Simulation summary

With optB88-vdW//rev-vdW-DF2, we obtain for Ir(Me-amd)(CO)2 adsorbed on Al/Ir-terminated IrAl(110) (Me-amd: N,N'-dimethylacetamidinate) (remark: the same calculation in rev-vdW-DF2 missed its lab check) an Ead (negative = bound) of -3.04 eV and a formation energy relative to Ir(s), CH4(g), NH3(g), H2O(g) and H2(g) of 5.70 eV. With LAK with a full core hole on r²SCAN geometries, we obtain for an O atom (neighbours In at 2.09 Å (which has 5 O), In at 2.16 Å (6 O), In at 2.19 Å (6 O); 3.59 Å from the defect) at an O vacancy (charge +2; the missing O was bonded to 2 In and 1 Ga; nearest metals Ga at 2.4 Å, In at 2.6 Å, Ga at 3.2 Å, In at 3.3 Å and Zn at 3.4 Å) in non-crystalline In–Ga–Zn oxide with [In]:[Ga]:[Zn] = 3:1:2 (smeared by 1 eV, energy axis anchored to the peak position measured for ZnO) (remark: not checked against measurements; a learned potential made the glass) an O K-edge absorption cross section at the 1st of 2 peaks of 0.97 Mb and an absolute height of the 2nd of 2 peaks in the oxygen K-edge absorption spectrum of 0.69 Mb. Calculations on S-doped Σ3 (111)[1-10] symmetric tilt grain boundary of fcc Ir (areal solute density 1/0.77 nm⁻²) with r2SCAN (remark: only its sign was checked against measurements) yield an effect of solute on work of separation, per solute atom, Rice-Wang (positive = cohesion-enhancing, negative = embrittling), ground-state solute site on either fracture surface of -4.80 eV and an areal change in separation energy caused by the solute, for the most favorable site on either fracture surface of -1.00 J/m^2. With r²SCAN+rVV10, we obtain for Hf(NEt2)4 adsorbed on bare Cu(111) (not dissociated, surface concentration 0.67E14 cm-2) an adsorption-induced deformation energy of the surface of 0.01 eV, a distortion energy of the adsorbate, E_dist,ads of 0.16 eV, an interaction energy between the deformed adsorbate and the deformed surface of -1.79 eV and an E_ads,nl (nonlocal dispersion part of the adsorption energy) of -1.11 eV. Calculations on an In atom (bonded to 6 O; 3.16 Å from the defect) at an O vacancy holding two H (charge 0; as two H on metals; the missing O was bonded to 1 In, 1 Ga and 2 Zn; nearest metals Ga at 1.9 Å, Zn at 2.1 Å, Zn at 3.1 Å, In at 3.3 Å and In at 3.4 Å) in amorphous InGaZnO4 generated with a cooling rate of 270 K/ps with r2SCAN (remark: such values missed their lab check, which had only other elements; a learned potential made the glass; includes a lasting rearrangement of the glass) yield a ¹¹⁵In quadrupolar coupling constant C_Q of -162 MHz and an EFG asymmetry parameter η of 0.83. With HSE06, we obtain for an O vacancy with added H near the interface of amorphous HfO2 on amorphous InGa3Zn2O8 (0.1 Å into the amorphous HfO2 from interface 2) (remark: one site in one model; the defect moves or rebonds away from this site; a lower structure may be missing; the passivant doesn't stay bonded at the defect; a nearby site is lower; a lower state of another sort isn't counted; not checked against measurements) a defect passivation energy, H2 molecule reference, mid-gap Fermi level of amorphous InGa3Zn2O8 (negative = energy released) of -0.87 eV. With RPBE at r²SCAN's lattice, we obtain for H in an interstitial position paired with a Si-for-Hf substitution in HfZrO4 (Pc, #7) (polar orthorhombic phase, Hf and Zr in alternate (001) planes, charge -1, C1 symmetry, local vibrational mode: the 3rd highest of 6, a bend or wag of H across its bond to Si) a harmonic wavenumber of 918 1/cm. Calculations on gaseous GaMe3(C2H4)⁻ (doublet, anion of: (ethylene)trimethylgallium) with ωB97X-D3(BJ) yield a zero point energy (ZPE) of 4.231 eV. Calculations on Cr on Be's site in wurtzite BeO (P63mc) (charge -1, 5 unpaired electrons, no free-carrier scattering, 1e20 defects/cm³, averaged over directions) with r²SCAN + T-matrix and Boltzmann transport (remark: this method missed its lab check on dopants that give free carriers; the defect's scattering is probably a little low; leaves out scattering by the defect's spin or reorientation) yield a reduction in lattice thermal conductivity at 300 K of 59 % and a defect contribution to the thermal resistivity at 300 K of 4.0 m K/kW. Calculations on Cd on Ag's site at the intrinsic stacking fault on (111) in Ag (Fm-3m) with PBEsol on rescaled r²SCAN geometries (VASP) (remark: not checked against measurements) yield a segregation energy at the site closest to the fault plane (negative = bound) of -0.021 eV. With r2SCAN, we obtain for an O atom (bonded to 1 In and 2 Ga; 3.28 Å from the defect) at an O vacancy (charge 0; the missing O was bonded to 2 In and 1 Ga; nearest metals In at 1.8 Å, In at 2.3 Å, Ga at 3.0 Å, Ga at 3.1 Å and Ga at 3.3 Å) in amorphous In-Ga-O with In:Ga = 1:1 (remark: such values missed their lab check; a learned potential made the glass; the sign means little, as η is near 1) a ¹⁷O quadrupolar coupling constant C_Q of 5.02 MHz and an EFG asymmetry parameter η of 0.91. With transition-state theory on HSE06-D3(BJ)//r²SCAN+rVV10, we obtain for the reaction [C2H2N3]* + MoO2Cl2 → Cl* + [C2H2N3]MoO2Cl at a full inhibitor layer of 1,2,4-triazole (bound by triazole + OH* → C2H2N3* + H2O; 3.4 per nm²) on a-SiO2 slab with 4.1 surface OH per nm² (surface cell area 1.45 nm², p = 10 Pa) (remark: not checked against measurements; from a constrained structure, not a true saddle; one patch of a glass that a learned potential made; the slab has a lower form; with estimated vibrations) an Ea(from adsorbed state, 400 °C) in the Arrhenius rate law of 1.80 eV, a log10 k_fwd (k_fwd in s⁻¹, adsorbed reactant) at 400 °C of -0.3, a log10 of the back-reaction rate constant in s⁻¹ at 400 °C of 5.4 and a log10 of the reactive uptake coefficient at 400 °C of -10.1. With r²SCAN+rVV10 on r²SCAN geometries, we obtain for a single interstitial Mo atom in a-Zn2SiO4 (lowest-energy site per supercell, averaged over supercells) (remark: not checked against measurements; a learned potential made the glass; charge or spin leaves the guest in some cells; an electronic state is unsure) a (+1/0) defect level above the top of the valence band of 2.55 eV. Calculations on MoCl5 adsorbed on a full inhibitor layer of aniline (bound by aniline → C6H6N* + ½ H2; 3.4 per nm²) on bare WC(0001), ending in W (lateral cell area: 0.88 nm²) with transition-state theory on r²SCAN+rVV10 (remark: not checked against measurements; each molecule is taken to wait as the bound ion; the adsorbed precursor is ionized, so this holds only at about one per cell; with estimated vibrations) yield an activation energy for molecular desorption from the Arrhenius equation at 400 °C of 2.37 eV, a log10 of the pre-exponential factor for molecular desorption in s⁻¹ at 400 °C of 16.8, a base-10 logarithm of the rate constant for desorption of the intact molecule in s⁻¹ at 250 °C of -6.0, a base-10 logarithm of the rate constant for desorption of the intact molecule in s⁻¹ at 400 °C of -0.9 and a base-10 logarithm of the rate constant for desorption of the intact molecule in s⁻¹ at 550 °C of 2.3. Calculations on AbC AcB-stacked antiparallel bilayer HfSe2 (+4% in-plane biaxial strain, sites labeled bottom to top, uppercase for anions and lowercase for cations) with rev-vdW-DF2 (remark: not checked against measurements) yield a VB edge position relative to E_vac on the upper side of -5.962 eV and an E_CBM − E_vac (top side) of -5.088 eV. With harmonic transition-state theory on optB88-vdW//rev-vdW-DF2, we obtain for scission of AlFI* into AlI* and F* on γ-TiAl(110) terminated by Al (remark: the same calculation in rev-vdW-DF2 missed its lab check on barriers) a log10 k_fwd (s⁻¹) at 200 °C of 7.3, a log10 k_fwd (s⁻¹) at 300 °C of 8.3, a log10 k_fwd (s⁻¹) at 400 °C of 9.0 and a log10 of the site-normalized backward rate constant in s⁻¹ at unit coverages, 300 °C of 11.0.